Calculated properties

compound	symmetry	system	functional	remark	result	observed
yttrium niobate	P2/c	-	BLYP	doubtful: it includes the strain energy of another functional's geometry	E$_f$ -3.36 eV per atom	-
LiLaBi2	P4/nmm	(100) surface, 9.1 Å film	DFT-PBE	-	N(E) within ~0.2 eV of E$_F$ 0.425 states/eV per atom	-
CsCl-type AlSc	-	Ta$_{Sc}$ center, 1 in 16	SCAN	-	N(E) within ~0.4 eV of E$_F$ 0.515 states/eV per atom	-
GeO$_6$Si$_2$	C222	-	DFT-PBEsol	-	mean atomic volume 14.7 A^3/atom	-
Al$_3$FeLu$_2$	R$\bar{3}$m	neutral Vac$_{Lu}$ center, 24-atom cell, from the pure elements	DFT (r2SCAN)	doubtful: it includes the strain energy of another functional's geometry	defect formation energy 2.48 eV	-
Bi$_3$SbTe$_6$	Cm	2D sheet, 2 layers	PBE+D3(BJ)	doubtful	ionisation energy 4.85 eV	-
C$_4$GeSi$_5$	Cm	-	DFT-PBE	-	mean Si NN distance 1.999 angstrom; mean Ge NN distance 2.022 angstrom	-
SrLa	-	(11-20) film, about 8 Å thick, with Ba for the outermost Sr	DFT-PBEsol	-	WF 2.45 eV	-
BiGe$_2$NbSbTa	Imm2	-	DFT-PBEsol	-	mean Ta–neighbor distance (9 nearest neighbors) 2.845 angstrom	-
(1 1 1) Sn$_3$Y surface	Pm$\bar{3}$m	8.0 Å film	DFT (LDA)	-	surface formation energy 0.56 J m⁻²	-
tetragonal BaO2	I4/mmm	-	MACE-MPA-0 (machine-learned potential)	-	E$_f$ -2.04 eV per atom	formation enthalpy -629.7 kJ/mol (298 K)
zinc-blende SiGe	F-43m	(110) surface, 11.8 Å film, hydrogen-capped	DFT-PBEsol	-	calculated direct gap E$_g$,dir 0.885 eV	-